Computed values

Task: estimate the DFT-r2SCAN result for Sb substituting for Si at the (103)[010] symmetric tilt grain boundary in C11b WSi2 (most stable site, one solute atom per 1.00 nm²).
Answer: shortest Sb-W distance from the solute 2.69 Å, shortest Sb-Si distance from the solute 2.72 Å, Bader charge of the Sb solute -0.07 e and Voronoi volume of the Sb solute 14.8 Å³